Zn2Co2La (C2/m, No. 12) | DFT (r2SCAN) | average QTAIM atomic volume of La 23.2 Å³ | average QTAIM atomic volume of Co 15.5 Å³ | average QTAIM atomic volume of Zn 18.9 Å³
BaZnGaF7 (P21/c) | DFT (r2SCAN) | stiffness coefficient c44 33.1 GPa | stiffness coefficient c55 32.8 GPa | stiffness coefficient c66 20.0 GPa | stiffness coefficient c15 10.6 GPa | stiffness coefficient c25 7.0 GPa | stiffness coefficient c35 4.4 GPa
BiLaS3 (P21/m, No. 11) | r²SCAN+rVV10 | theoretical min. direct gap (incl. SOC) 1.17 eV
NbV4Sn (F-43m) | DFT (r2SCAN) | formation energy -0.02 eV atom⁻¹
LuAuSi (P-6m2) | hybrid DFT (HSE06) | bandgap calculated with spin–orbit coupling (SOC) 0.00 eV
CuNiLa (Pmma, No. 51) | DFT (r2SCAN) | mean Bader effective charge QB of La 1.42 e | mean Bader effective charge QB of Ni -0.79 e | mean Bader effective charge QB of Cu -0.63 e
Co2YNaF8 (Cmmm, No. 65) | r²SCAN+U | conduction-band density-of-states effective mass 32 m₀ | conduction band effective density of states Nc at 300 K 4.5e+21 per cm³ | gap to the next-higher conduction band in the same spin channel 0.12 eV | hole DOS mass mdh 22 m₀ | VB effective density of states at 300 K 2.7e+21 per cm³ | splitting between the top valence band and the next same-spin band 0.16 eV
LiCaAlF6 (lithium calcium aluminium fluoride) (P-31c, No. 163) | DFT (r2SCAN) | mh (∥ ab) 33 m₀ | hole eff. mass (c direction) 15 m₀